Simulation summary

Q: What does DFT-HSE06 give for C12H8ClNO2S2 (space group P-1)?
A: The calculated least direct gap is 2.48 eV and the calculated band gap with spin-orbit coupling is 2.44 eV.

Task: estimate the DFT-r2SCAN result for CoGa2IO8 (space group Cmmm).
Answer: distance to the next valence band 0.43 eV

Task: estimate the DFT-r2SCAN result for SrSc5In3 (space group P63/mcm).
Answer: states at the Fermi level 0.75 per eV per atom

Task: estimate the r2SCAN shifted to the HSE06 gap result for CuScSnSe3 (space group Cmcm).
Answer: refractive index at 589 nm (along a) 4.31, refractive index at 589 nm (along b) 4.17 and refractive index at 589 nm (along c) 4.36

Q: What does r2SCAN+U+rVV10 give for Ca3FeCl8 (space group C222)?
A: The effective density of valence states at 300 K is 5.3e+20 per cm³, the distance to the next valence band of its spin is 1.21 eV and the distance to the valence top of the other spin is 0.66 eV.

Q: What does DFT-r2SCAN give for CaPd2Ga5 (space group Immm)?
A: The absorption of a small sphere in water (400 to 700 nm) is 16 μm²/μm³ and the absorption of a small sphere in water (700 to 1350 nm) is 3.8 μm²/μm³.

Q: What does DFT-r2SCAN give for Pt3SnBi2 (space group Cmcm)?
A: The states at the Fermi level is 0.42 per eV per atom.

Q: What does DFT-r2SCAN give for W2Ni21B6 (space group Fm-3m)?
A: The colour CIELAB (L*) is 80, the colour CIELAB (a*) is 2, the colour CIELAB (b*) is 4 and the colour CIELAB (C*) is 5.

Q: What does DFT-r2SCAN give for Li2Mg3GeSi (space group R3m)?
A: The energy of formation is -0.30 eV per atom.

Q: What does DFT-r2SCAN give for CoPt2Cu (space group Pmmm)?
A: The calculated band gap with spin-orbit coupling is 0.00 eV.

Task: estimate the DFT-r2SCAN result for SrNiSn4 (space group Cmcm).
Answer: mean Bader charge (Sr) 1.35 e, mean Bader charge (Ni) -0.50 e and mean Bader charge (Sn) -0.21 e

Q: What does DFT-HSE06 give for URuAsO (space group P4/nmm)?
A: The calculated band gap is 0.00 eV.

Task: estimate the DFT-r2SCAN result for Ba2RhPt3Sb4 (space group P-4m2).
Answer: volume 24.1 Å³ per atom

Task: estimate the DFT-r2SCAN result for ScTi2Ir9 (space group P4/mmm).
Answer: interband ε2 (0.5 eV) 61, interband ε2 (0.75 eV) 43, interband ε2 (1 eV) 37, interband ε2 (1.25 eV) 43, interband ε2 (1.5 eV) 23 and interband ε2 (2 eV) 29

Task: estimate the DFT-r2SCAN result for Zr2TaSi2 (space group P4/mbm).
Answer: shear modulus 116 GPa, Young's modulus 282 GPa, Poisson ratio 0.22, density 7.91 g/cm³, hydrostatic bulk modulus 164 GPa and universal anisotropy index 0.20

Task: estimate the DFT-r2SCAN result for Fe3Pt12Ga (space group P4/mmm).
Answer: states at the Fermi level 0.68 per eV per atom

Q: What does DFT-r2SCAN give for Sc3ZnO (space group C2/m)?
A: The mean Bader charge (Sc) is 1.16 e, the mean Bader charge (Zn) is -1.98 e and the mean Bader charge (O) is -1.51 e.

Q: What does DFT-r2SCAN give for SrAu11Ge (space group C2/m)?
A: The electrons per atom (filled shells, Au 5d) is 9.8, the band centre from the Fermi level (filled shells, Au 5d) is -4.48 eV, the electrons per atom (filled shells, Ge 4s) is 1.7, the band centre from the Fermi level (filled shells, Ge 4s) is -9.05 eV, the electrons per atom (filled shells, Ge 4p) is 3.1 and the band centre from the Fermi level (filled shells, Ge 4p) is -4.32 eV.

Q: What does DFT-r2SCAN give for TaCoAu (space group Cmcm)?
A: The states at the Fermi level is 0.37 per eV per atom.

Q: What does DFT-r2SCAN give for the 237Np Mössbauer spectrum of BaNiNp2S4 (space group Cmcm)?
A: The isomer shift against NpAl2 (Np) is 24 mm/s.

Task: estimate the DFT-r2SCAN result for BaSrCuGe2Si (space group Fmmm).
Answer: interband ε2 (0.5 eV) 19, interband ε2 (0.75 eV) 19, interband ε2 (1 eV) 9.5, interband ε2 (1.25 eV) 8.9, interband ε2 (1.5 eV) 13 and interband ε2 (2 eV) 15

Q: What does DFT-r2SCAN give for Li3Sr2NbN4 (space group Pnnm)?
A: The shear modulus is 54.2 GPa, the Young's modulus is 136 GPa, the Poisson ratio is 0.25, the density is 4.22 g/cm³, the hydrostatic bulk modulus is 91.4 GPa and the universal anisotropy index is 0.13.

Q: What does DFT-r2SCAN give for palladous sulfate (PdSO4) (space group C2/c)?
A: The mean Bader charge (Pd) is 1.08 e, the mean Bader charge (S) is 4.05 e and the mean Bader charge (O) is -1.28 e.

Q: What does DFT-r2SCAN give for ScNi2Cu4 (space group I4/mmm)?
A: The width of hyperbolic range is 0.00 eV and the mean interband ε2 from 800 to 2500 nm is 55.

Task: estimate the DFT-r2SCAN result for Cs2RbGa9 (space group I-4m2).
Answer: energy above hull 0.0 meV/atom, cohesive energy 2.53 eV/atom and density 5.30 g/cm³

Q: What does DFT-r2SCAN give for Pt3Cu2 (space group P-3m1)?
A: The plasma frequency is 7.19 eV, the rms Fermi velocity is 6.12 ×10⁵ m/s, the resistivity times mean free path is 6.60 ×10⁻¹⁶ Ω m², the lowest plasma frequency is 5.20 eV, the highest plasma frequency is 8.01 eV and the resistivity times mean free path along best axis is 5.63 ×10⁻¹⁶ Ω m².

Q: What does DFT-r2SCAN give for Ba2Pt4Ge3As (space group P-4m2)?
A: The interband ε2 (3 eV) is 6.9 and the interband ε2 (5 eV) is 7.8.

Task: estimate the r2SCAN+U result for Ba2Co2PaO6 (space group R-3m).
Answer: hole mass (in the ab plane) 5.0 m_e

Task: estimate the r2SCAN+rVV10 shifted to the HSE06 gap result for Ba2ScGaS5 (space group Cmc21).
Answer: refractive index at long wavelengths 2.32, electronic permittivity 5.39, refractive index at 589 nm 2.44, birefringence at long wavelengths 0.057, birefringence at 589 nm 0.072 and Abbe number 14

Q: What does DFT-r2SCAN give for Sc2NiPt (space group Fm-3m)?
A: The absorption of a small sphere in water (400 to 700 nm) is 24 μm²/μm³ and the absorption of a small sphere in water (700 to 1350 nm) is 8.0 μm²/μm³.

Task: estimate the DFT-r2SCAN result for Au2HfIn (space group P4/mmm).
Answer: states at the Fermi level per eV per atom of its element (Au 5d) 0.097, states at the Fermi level per eV per atom of its element (Hf 5d) 0.82, states at the Fermi level per eV per atom of its element (In 5s) 0.14 and states at the Fermi level per eV per atom of its element (In 5p) 0.31

Q: What does DFT-r2SCAN give for K3Yb(SO4)3 (space group Cc)?
A: The distance to the next valence band of its spin is 0.00 eV and the distance to the valence top of the other spin is 0.08 eV.